According to transition-state theory on ωB97M-V//r²SCAN+rVV10, the reaction O-H* + Hf(NMe2)4 → O-Hf(NMe2)3* + HNMe2 (Hf(NMe2)4 = tetrakis(dimethylamido)hafnium) at a full inhibitor layer of HCOOH (bound by HCOOH + OH* → CHO2* + H2O; 4.1 per nm²), less one molecule per cell, on amorphous SiO$_2$ with 4.1 OH per 100 Å² of surface (surface cell area 1.45 nm², p = 10 Pa) (remark: not checked against measurements; from a constrained structure, not a true saddle; one patch of a glass that a learned potential made; the slab has a lower form; with estimated vibrations) has a log10 of the site-normalized net reaction rate in s⁻¹ at 150 °C, with competing channels neglected of 4.1, a log10 of the site-normalized net reaction rate in s⁻¹ at 250 °C, with competing channels neglected of 3.6 and a log10 of the site-normalized net reaction rate in s⁻¹ at 350 °C, with competing channels neglected of 2.3. At the transition-state theory on rev-vdW-DF2//r²SCAN+rVV10 level, the reaction O-H* + MoOF4 → O-MoOF3* + HF at a full inhibitor layer of (dimethylamino)trimethylsilane (bound by SiMe3(NMe2) + H* → SiC3H9* + C2H7N; 2.7 per nm²) on amorphous Al$_2$O$_3$ with 7.2 OH per 100 Å² of surface (surface cell area 1.11 nm², p = 10 Pa) (remark: not checked against measurements; one patch of a glass that a learned potential made; the slab has a lower form; with estimated vibrations) shows a log10 of the site-normalized net reaction rate in s⁻¹ at 250 °C, with competing channels neglected of -4.5, a log10 of the site-normalized net reaction rate in s⁻¹ at 400 °C, with competing channels neglected of -3.5 and a log10 of the site-normalized net reaction rate in s⁻¹ at 550 °C, with competing channels neglected of -2.8. At the transition-state theory on optB88-vdW//r²SCAN+rVV10 level, the reaction SiMe3(NMe2) → C5H14NSi* + H* (by C-H scission, with the H going to the surface's N; SiMe3(NMe2) = (dimethylamino)trimethylsilane) on clean TiN(100) surface (surface cell area 1.16 nm², p = 10 Pa) (remark: r2SCAN+rVV10 missed its lab check on sticking probabilities; the product can fall back, so it assumes a further step that takes 1 s; with estimated vibrations) shows a log10 of the site-normalized net reaction rate in s⁻¹ at 150 °C, with competing channels neglected of -14.5, a log10 of the site-normalized net reaction rate in s⁻¹ at 250 °C, with competing channels neglected of -14.9, a log10 of the site-normalized net reaction rate in s⁻¹ at 350 °C, with competing channels neglected of -15.1 and a log10 of the site-normalized net reaction rate in s⁻¹ at 450 °C, with competing channels neglected of -15.2. At the transition-state theory on r²SCAN+rVV10 level, the reaction [C5H4N]* + Hf(NMe2)4 → NMe2* + [C5H4N]Hf(NMe2)3* (Hf(NMe2)4 = tetrakis(dimethylamido)hafnium) at a full inhibitor layer of pyridine (bound by pyridine → C5H4N* + ½ H2; 4.7 per nm²), less one molecule per cell, on bare W(110) slab (surface cell area 1.48 nm², p = 10 Pa) (remark: not checked against measurements; from a constrained structure, not a true saddle; the product can fall back, so it assumes a further step that takes 1 s; the true top may be higher; with estimated vibrations) shows a log10 of the site-normalized net reaction rate in s⁻¹ at 150 °C, with competing channels neglected of -8.6, a log10 of the site-normalized net reaction rate in s⁻¹ at 250 °C, with competing channels neglected of -10.7 and a log10 of the site-normalized net reaction rate in s⁻¹ at 350 °C, with competing channels neglected of -12.1.